{"formula": "triclinic NbSe2IBr", "sg": "P-1", "xc": "HSE06+D3(BJ)", "calculated minimum direct energy gap [eV]": 1.724}
{"formula": "orthorhombic TlInF2", "sg": "Imma", "xc": "vdW-DF-cx", "electron effective mass m* [m_e]": 0.34}